Calculated properties

1. titanium trialuminide (#139), interstitial carbon (C$_{i}$), D0₂₂ phase: r2SCAN + defect scattering theory (remark: not checked against measurements) direction-averaged residual resistivity per atomic percent in the dilute limit 4.76 μΩ cm per at.%, specific residual resistivity along the a axis (dilute limit) 4.27 μΩ cm per at.%, c-axis residual resistivity per atomic percent in the dilute limit 5.76 μΩ cm per at.%
2. a-In–Ga–Zn–O with cation ratio In:Ga:Zn = 3:1:1, O atom (bonded to 3 In and 1 Ga at 1.88 to 2.42 Å), no defects, quench #1: LAK on r2SCAN geometries (remark: such values missed their lab check; a learned potential made the glass) ¹⁷O quadrupolar coupling constant C_Q 3.02 MHz